DFT results

[LC-ωPBE-D3(BJ)/SMD//B3LYP-D4] breaking of the Ti-O bond in a cluster model of TiO2, Ti(OH)3-OTi(OH)3, on reaction with HF in the aqueous phase, 3 further explicit waters, etchant at 1 mol/L, a path on which the metal first binds the new group (remark: this method missed its lab check; the metal has fewer neighbors than in many solids, so may react far more easily than its film; the metal may hold too few waters; ωB97M-V's barriers on metals are below measured ones; forms with a further bridge, which can be much lower, were left out): Gibbs free energy of activation ΔG‡ at 25 °C for the greatest climb from the reactants or any previously reached minimum = 41.1 kJ mol⁻¹, log10(k_Eyring/s⁻¹) per bond at 25 °C with 1 mol/L etchant = 5.6
[LC-ωPBE-D3(BJ)/SMD//B3LYP-D4] cleavage of the Si–H bond in the SiH(GeH3)F–H cluster model of SiGe by HF2⁻ in aqueous solution, 3 further explicit waters, etchant at 1 mol/L, associative path (remark: this method missed its lab check): Gibbs free energy of activation ΔG‡ at 25 °C for the greatest climb from the reactants or any previously reached minimum = 64.3 kJ mol⁻¹, log10(k_Eyring/s⁻¹) per bond at 25 °C with 1 mol/L etchant = 1.5
[PBE0-D3(BJ)/SMD//B3LYP-D4] the aqueous cleavage of the Si-O bond of Si(OH)2F-OSi(OH)3 (a cluster model of SiO2) by water (helped by H2SO4), 3 further explicit waters, etchant at 1 mol/L, its parts already together, associative path (remark: this method missed its lab check): Gibbs free energy of activation ΔG‡ at 25 °C for the greatest climb from the reactants or any previously reached minimum = 59.5 kJ mol⁻¹, log10 of the pseudo-first-order Eyring rate constant per bond in s⁻¹ at 25 °C and 1 mol/L preassociated etchant = 2.4
[ωB97M-V/SMD//B3LYP-D4] the aqueous cleavage of the Si-Si bond of Si(SiH3)F2-SiH3 (a cluster model of silicon) by HF2⁻ with NH4⁺, 3 further explicit waters, etchant at 1 mol/L, its parts already together, associative path (remark: this method missed its lab check; rough, as its top isn't a saddle; B3LYP-D4 and ωB97M-V disagree, so the saddle may be misplaced): Gibbs free energy of activation ΔG‡ at 25 °C for the greatest climb from the reactants or any previously reached minimum = 62.9 kJ mol⁻¹, log10 of the pseudo-first-order Eyring rate constant per bond in s⁻¹ at 25 °C and 1 mol/L preassociated etchant = 1.8
[LC-ωPBE-D3(BJ)/SMD//B3LYP-D4] aqueous cleavage of the Si-O bond of Si(CH3)3-OSiH3 (a cluster model of a low-k organosilicate) by NH2OH (by its O), 3 further explicit waters, etchant at 1 mol/L, associative path (remark: this method missed its lab check): Gibbs free energy of activation ΔG‡ at 25 °C for the greatest climb from the reactants or any previously reached minimum = 110.5 kJ mol⁻¹, log10(k_Eyring/s⁻¹) per bond at 25 °C with 1 mol/L etchant = -6.6
[r²SCAN-D4/SMD//B3LYP-D4] aqueous-phase reaction SiH(GeH3)(SiH3)-SiH3 + HF2⁻ (Si–Si cleavage, SiGe cluster model), 3 further explicit waters, etchant at 1 mol/L, associative path (remark: this method missed its lab check): Gibbs free energy of activation ΔG‡ at 25 °C for the greatest climb from the reactants or any previously reached minimum = 116.7 kJ mol⁻¹, log10(k_Eyring/s⁻¹) per bond at 25 °C with 1 mol/L etchant = -7.7
[PBE0-D3(BJ)/SMD//B3LYP-D4] the aqueous cleavage of the Si-O bond of Si(OSi(OH)3)(OH)2-OSi(OH)3 (a cluster model of SiO2) by F⁻, 3 further explicit waters, etchant at 1 mol/L, associative path (remark: this method missed its lab check): Gibbs free energy of activation ΔG‡ at 25 °C for the greatest climb from the reactants or any previously reached minimum = 63.2 kJ mol⁻¹, log10(k_Eyring/s⁻¹) per bond at 25 °C with 1 mol/L etchant = 1.7
[ωB97M-V/SMD//B3LYP-D4] hydrolysis of the Si–Ge bond in the SiGe cluster model Si(OH)3-GeH3 by H2O in aqueous solution, 3 further explicit waters, in pure water, associative path (remark: this method missed its lab check; ωB97M-V's barriers for Ge and SiGe are far above those from measured etch rates): Gibbs free energy of activation ΔG‡ at 25 °C for the greatest climb from the reactants or any previously reached minimum = 79.6 kJ mol⁻¹, log₁₀(k_TST/s⁻¹) per bond (pure H₂O, 25 °C) = -1.1
[r²SCAN-D4/SMD//B3LYP-D4] the aqueous oxidation of the Si-H bond of SiH3-H by peracetic acid, 3 further explicit waters, etchant at 1 mol/L, one-step oxidation (remark: this method missed its lab check): Gibbs free energy of activation ΔG‡ at 25 °C for the greatest climb from the reactants or any previously reached minimum = 91.4 kJ mol⁻¹, log10(k_Eyring/s⁻¹) per bond at 25 °C with 1 mol/L etchant = -3.2
[PBE0-D3(BJ)/SMD//B3LYP-D4] the aqueous cleavage of the Si-O bond of Si(OH)3-OAs(OH)2 (a cluster model of arsenic-doped oxide) by OH⁻, 3 further explicit waters, etchant at 1 mol/L, associative path (remark: this method missed its lab check): Gibbs free energy of activation ΔG‡ at 25 °C for the greatest climb from the reactants or any previously reached minimum = 45.4 kJ mol⁻¹, log10(k_Eyring/s⁻¹) per bond at 25 °C with 1 mol/L etchant = 4.8
[DLPNO-CCSD(T)/CBS//B3LYP-D4 plus ωB97M-V/SMD solvation] Si-N bond-breaking reaction in wet etching of silicon nitride by aqueous F⁻ (cluster model Si(NHSiH3)(NH2)2-NH2), 3 further explicit waters, etchant at 1 mol/L, associative path (remark: this method missed its lab check; ωB97M-V's Si-N barriers are far below those from measured etch rates): Gibbs free energy of activation ΔG‡ at 25 °C for the greatest climb from the reactants or any previously reached minimum = 77.0 kJ mol⁻¹, log10(k_Eyring/s⁻¹) per bond at 25 °C with 1 mol/L etchant = -0.7
[r²SCAN-D4/SMD//B3LYP-D4] hydrolytic Sn–N bond scission by H2O in aqueous solution (oxidised tin nitride surface modelled as a Sn(OH)3-NHSn(OH)3 cluster), 3 further explicit waters, in pure water, hydrolysis (remark: this method missed its lab check; the metal has fewer neighbors than in many solids, so may react far more easily than its film; the metal may hold too few waters; ωB97M-V's barriers on metals are below measured ones; forms with a further bridge, which can be much lower, were left out): Gibbs free energy of activation ΔG‡ at 25 °C for the greatest climb from the reactants or any previously reached minimum = 55.6 kJ mol⁻¹, log₁₀(k_TST/s⁻¹) per bond (pure H₂O, 25 °C) = 3.1
[ωB97M-V/SMD//B3LYP-D4] hydrolysis of the Si–Ge bond in the SiGe cluster model SiH(GeH3)2-GeH3 by H2O in aqueous solution, 3 further explicit waters, in pure water, associative path (remark: this method missed its lab check; ωB97M-V's barriers for Ge and SiGe are far above those from measured etch rates): Gibbs free energy of activation ΔG‡ at 25 °C for the greatest climb from the reactants or any previously reached minimum = 119.6 kJ mol⁻¹, log₁₀(k_TST/s⁻¹) per bond (pure H₂O, 25 °C) = -8.2
[ωB97M-V/SMD//B3LYP-D4] attack of HF2⁻ on Si(OH)3-CH2SiH3 (a cluster representing SiC or SiCO) with Si–C cleavage in water, no further explicit waters, etchant at 1 mol/L, associative path (remark: this method missed its lab check; B3LYP-D4 and ωB97M-V disagree, so the saddle may be misplaced; with so few waters the separated reactants lie too high, so the etchant seems too reactive): Gibbs free energy of activation ΔG‡ at 25 °C for the greatest climb from the reactants or any previously reached minimum = 121.5 kJ mol⁻¹, log10(k_Eyring/s⁻¹) per bond at 25 °C with 1 mol/L etchant = -8.5, dilute-limit log k at 25 °C (k = second-order Eyring rate constant per bond in M⁻¹ s⁻¹) = -8.0
[LC-ωPBE-D3(BJ)/SMD//B3LYP-D4] the aqueous cleavage of the Al-O bond of [Al(OH)(H2O)4-OH2]²⁺ by water, 3 further explicit waters, in pure water, water exchange (remark: this method missed its lab check; continuum solvation is poor at so high a charge; ωB97M-V's barriers on metals are below measured ones): Gibbs free energy of activation ΔG‡ at 25 °C for the greatest climb from the reactants or any previously reached minimum = 32.8 kJ mol⁻¹, log₁₀(k_TST/s⁻¹) per bond (pure H₂O, 25 °C) = 7.1
[ωB97M-V/C-PCM//B3LYP-D4] aqueous cleavage of the Si-N bond of Si(OH)3-NHSiH3 (a cluster model of silicon nitride) by water (helped by NH4⁺), 3 further explicit waters, etchant at 1 mol/L, associative path (remark: this method missed its lab check; ωB97M-V's Si-N barriers are far below those from measured etch rates): Gibbs free energy of activation ΔG‡ at 25 °C for the greatest climb from the reactants or any previously reached minimum = 74.7 kJ mol⁻¹, log10(k_Eyring/s⁻¹) per bond at 25 °C with 1 mol/L etchant = -0.3
[LC-ωPBE-D3(BJ)/SMD//B3LYP-D4] aqueous cleavage of the Si-O bond of SiH-O at a corner of the cage Si4O6, whose other corners bear H (a cluster model of hydrogen silsesquioxane) by F⁻, 3 further explicit waters, etchant at 1 mol/L, associative path (remark: this method missed its lab check; rough, as its top isn't a saddle): Gibbs free energy of activation ΔG‡ at 25 °C for the greatest climb from the reactants or any previously reached minimum = 45.1 kJ mol⁻¹, log10(k_Eyring/s⁻¹) per bond at 25 °C with 1 mol/L etchant = 4.9
[LC-ωPBE-D3(BJ)/SMD//B3LYP-D4] OH⁻ attack on the germanium model cluster GeH(GeH3)2-H in water with cleavage of the Ge–H bond, no further explicit waters, etchant at 1 mol/L, direct path with no adduct (remark: this method missed its lab check; rough, as its top isn't a saddle; with so few waters the separated reactants lie too high, so the etchant seems too reactive; ωB97M-V's barriers for Ge and SiGe are far above those from measured etch rates): Gibbs free energy of activation ΔG‡ at 25 °C for the greatest climb from the reactants or any previously reached minimum = 85.7 kJ mol⁻¹, log10(k_Eyring/s⁻¹) per bond at 25 °C with 1 mol/L etchant = -2.2
[PBE0-D3(BJ)/SMD//B3LYP-D4] oxidation of the Ge–Ge bond in the germanium cluster model Ge(OH)3–GeH3 by peracetic acid in aqueous solution, 3 further explicit waters, etchant at 1 mol/L, multistep oxidation (remark: this method missed its lab check; ωB97M-V's barriers for Ge and SiGe are far above those from measured etch rates): Gibbs free energy of activation ΔG‡ at 25 °C for the greatest climb from the reactants or any previously reached minimum = 99.2 kJ mol⁻¹, log10(k_Eyring/s⁻¹) per bond at 25 °C with 1 mol/L etchant = -4.6
[r²SCAN-D4/SMD//B3LYP-D4] aqueous cleavage of the Si-Si bond of SiH-Si under the dimer of a nine-atom cage cut from Si(100) and capped with H (a cluster model of silicon) by HF, 3 further explicit waters, etchant at 1 mol/L, direct path with no adduct (remark: this method missed its lab check; rough, as its top isn't a saddle): Gibbs free energy of activation ΔG‡ at 25 °C for the greatest climb from the reactants or any previously reached minimum = 115.2 kJ mol⁻¹, log10(k_Eyring/s⁻¹) per bond at 25 °C with 1 mol/L etchant = -7.4
[LC-ωPBE-D3(BJ)/SMD//B3LYP-D4] the aqueous cleavage of the Hf-O bond of Hf(OH)3-OTi(OH)3 (a cluster model of doped or mixed HfO2) by HCl, 3 further explicit waters, etchant at 1 mol/L, its parts already together, a path on which the metal first binds the new group (remark: this method missed its lab check; the metal has fewer neighbors than in many solids, so may react far more easily than its film; the metal may hold too few waters; ωB97M-V's barriers on metals are below measured ones; forms with a further bridge, which can be much lower, were left out): Gibbs free energy of activation ΔG‡ at 25 °C for the greatest climb from the reactants or any previously reached minimum = 78.1 kJ mol⁻¹, log10 of the pseudo-first-order Eyring rate constant per bond in s⁻¹ at 25 °C and 1 mol/L preassociated etchant = -0.9
[PBE0-D3(BJ)/SMD//B3LYP-D4] OH⁻-mediated Ga–As bond scission in the GaAs model cluster Ga(OH)2(H2O)-AsH2 in water, 4 further explicit waters, etchant at 1 mol/L, hydrolysis (remark: this method missed its lab check; rough, as its top isn't a saddle; the metal has fewer neighbors than in many solids, so may react far more easily than its film; the metal may hold too few waters; ωB97M-V's barriers on metals are below measured ones): Gibbs free energy of activation ΔG‡ at 25 °C for the greatest climb from the reactants or any previously reached minimum = 83.1 kJ mol⁻¹, log10(k_Eyring/s⁻¹) per bond at 25 °C with 1 mol/L etchant = -1.8
[ωB97M-V/SMD//B3LYP-D4] aqueous Si(OH)3-CH(SiH3)2 + HF reaction (Si-C cleavage, SiC or SiCO cluster model), 3 further explicit waters, etchant at 1 mol/L, associative path (remark: this method missed its lab check): Gibbs free energy of activation ΔG‡ at 25 °C for the greatest climb from the reactants or any previously reached minimum = 134.8 kJ mol⁻¹, log10(k_Eyring/s⁻¹) per bond at 25 °C with 1 mol/L etchant = -10.8, dilute-limit log k at 25 °C (k = second-order Eyring rate constant per bond in M⁻¹ s⁻¹) = -10.8
[r²SCAN-D4/SMD//B3LYP-D4] breaking of the Si-O bond in a cluster model of SiO2, Si(OH)3-OSi(OSiH3)3, on reaction with HF in the aqueous phase, 3 further explicit waters, etchant at 1 mol/L, an alternative to the lowest path found, associative path (remark: this method missed its lab check): Gibbs free energy of activation ΔG‡ at 25 °C for the greatest climb from the reactants or any previously reached minimum = 55.0 kJ mol⁻¹
[r²SCAN-D4/SMD//B3LYP-D4] breaking of the B–O bond in the [B(OH)F2-OSiH3]⁻ cluster model of borosilicate glass by aqueous HF2⁻, 3 further explicit waters, etchant at 1 mol/L, dissociative path (remark: this method missed its lab check; continuum solvation is poor at so high a charge; rough, as its top isn't a saddle): Gibbs free energy of activation ΔG‡ at 25 °C for the greatest climb from the reactants or any previously reached minimum = 77.6 kJ mol⁻¹, log10(k_Eyring/s⁻¹) per bond at 25 °C with 1 mol/L etchant = -0.8
[PBE0-D3(BJ)/SMD//B3LYP-D4] reaction of Si(NH2)3–NHCH3 (model compound for SiCN) with HF and the H3O⁺ ion that cleaves the Si–N linkage in water, 3 further explicit waters, etchant at 1 mol/L, its parts already together, associative path (remark: this method missed its lab check; probably overstates the barrier, as another protonated group would leave first; ωB97M-V's Si-N barriers are far below those from measured etch rates): Gibbs free energy of activation ΔG‡ at 25 °C for the greatest climb from the reactants or any previously reached minimum = 44.9 kJ mol⁻¹, log10 of the pseudo-first-order Eyring rate constant per bond in s⁻¹ at 25 °C and 1 mol/L preassociated etchant = 4.9
[ωB97M-V/SMD//B3LYP-D4] aqueous Ge–Te oxidation reaction between Br2 and the GeH2(OH)–TeGeH3 molecular cluster model of GeTe, 3 further explicit waters, etchant at 1 mol/L, an alternative to the lowest path found, multistep oxidation (remark: this method missed its lab check; rough, as a constrained structure stands in for a saddle): Gibbs free energy of activation ΔG‡ at 25 °C for the greatest climb from the reactants or any previously reached minimum = 42.5 kJ mol⁻¹
[ωB97M-V/SMD//B3LYP-D4] HF-assisted water attack on SiH2(SiH3)–Br (molecular model of halogen-etched silicon) with Si–Br bond rupture in aqueous solution, 3 further explicit waters, etchant at 1 mol/L, associative path (remark: this method missed its lab check; rough, as its top isn't a saddle): maximum Gibbs energy rise from the reactants or any on- or off-path minimum to a later transition state at 25 °C = 45.6 kJ mol⁻¹, log10(k_Eyring/s⁻¹) per bond at 25 °C with 1 mol/L etchant = 4.8, dilute-limit log k at 25 °C (k = second-order Eyring rate constant per bond in M⁻¹ s⁻¹) = 7.2
[ωB97M-V/C-PCM//B3LYP-D4] Si–C bond cleavage in SiF3-CH2SiH3 (SiC or SiCO cluster model) via acid hydrolysis with H3O⁺ in water, 3 further explicit waters, etchant at 1 mol/L, an alternative to the lowest path found, associative path (remark: this method missed its lab check; probably too high, as the hydronium must stay beside the bond): Gibbs free energy of activation ΔG‡ at 25 °C for the greatest climb from the reactants or any previously reached minimum = 199.6 kJ mol⁻¹
[ωB97M-V/SMD//B3LYP-D4] SiH2(OH)–OSiH3 + H3PO4 reaction in water (Si–O cleavage, cluster model of hydrogen silsesquioxane), 3 further explicit waters, etchant at 1 mol/L, an alternative to the lowest path found, associative path (remark: this method missed its lab check): Gibbs free energy of activation ΔG‡ at 25 °C for the greatest climb from the reactants or any previously reached minimum = 76.1 kJ mol⁻¹
[PBE0-D3(BJ)/SMD//B3LYP-D4] H3PO4-promoted Si–N hydrolysis of the silicon nitride model cluster Si(NHSiH3)3-NH2 in water, 3 further explicit waters, etchant at 1 mol/L, associative path (remark: this method missed its lab check; ωB97M-V's Si-N barriers are far below those from measured etch rates): Gibbs free energy of activation ΔG‡ at 25 °C for the greatest climb from the reactants or any previously reached minimum = 57.6 kJ mol⁻¹, log10(k_Eyring/s⁻¹) per bond at 25 °C with 1 mol/L etchant = 2.7
[PBE0-D3(BJ)/SMD//B3LYP-D4] F⁻-mediated splitting of Ge(SiH3)(OH)2-SiH3 (SiGe model cluster) at its Ge–Si bond under aqueous conditions, no further explicit waters, etchant at 1 mol/L, associative path (remark: this method missed its lab check; with so few waters the separated reactants lie too high, so the etchant seems too reactive; ωB97M-V's barriers for Ge and SiGe are far above those from measured etch rates): Gibbs free energy of activation ΔG‡ at 25 °C for the greatest climb from the reactants or any previously reached minimum = 73.7 kJ mol⁻¹, log10(k_Eyring/s⁻¹) per bond at 25 °C with 1 mol/L etchant = -0.1